formula & symmetry & case & theory & E(ε) − E(0) [meV per atom] & half-trace of the in-plane stress tensor (compression negative) [GPa] \\
\hline
Sn$_2$Ge$_5$Se$_3$Te$_4$ & Cm & +2% biaxial strain parallel to (100) & DFT-PBEsol & 6.343 & 1.899 \\